Computed values

| Crystal | Symmetry | Theory | Result |
|---|---|---|---|
| C₁₉H₂₅NO₈ | P1 | r2SCAN+rVV10 | electron mass (along a) 1.1 m_e; electron mass (at 2° from b) 12 m_e |
| KLiHgSe2 | C2/m | r2SCAN+rVV10 | nearest neighbours (Li–Se) 2.54 Å; nearest neighbours (Hg–Se) 2.60 Å; nearest neighbours (K–Se) 3.24 Å |